{"formula": "lithium niobate (LiNbO3)", "sg": "Amm2, No. 38", "xc": "r²SCAN shifted to the HSE06 gap", "refractive index at 589 nm (along a)": 2.12, "refractive index at 589 nm (along b)": 2.15, "refractive index at 589 nm (along c)": 2.11, "measured": "LiNbO3 (R3c): refractive index = 2.2 (at 1500 nm, in the basal plane), refractive index = 2.2 (along c, typical value)"}
{"formula": "AgSbOS", "sg": "Pbcm, No. 57", "xc": "HSE06", "theoretical band gap [eV]": 2.3}
{"formula": "Y5Ir", "sg": "C2/m, No. 12", "xc": "r2SCAN", "log moment slope with log volume": 3.83, "hydrostatic bulk modulus [GPa]": 46.9}
{"formula": "V2Zn2Ga", "sg": "Cmcm, No. 63", "xc": "r2SCAN", "resistivity times mean free path along worst axis [×10⁻¹⁶ Ω m²]": 55.4}
{"formula": "CuSnSbS4", "sg": "Imma, No. 74", "xc": "r2SCAN", "permittivity at 633 nm (ε1)": 12, "permittivity at 633 nm (ε2)": 3.5}
{"formula": "α-copper pyroarsenate", "xc": "HSE06", "theoretical band gap [eV]": 4.2}
{"formula": "SrCuZn2", "sg": "R-3m, No. 166", "xc": "r2SCAN", "resistivity times mean free path along worst axis [×10⁻¹⁶ Ω m²]": 31.6}
{"formula": "Sc4MgCu2Ag", "sg": "R-3m, No. 166", "xc": "r2SCAN", "colour CIELAB (L*)": 72, "colour CIELAB (a*)": 2, "colour CIELAB (b*)": 2, "colour CIELAB (C*)": 3}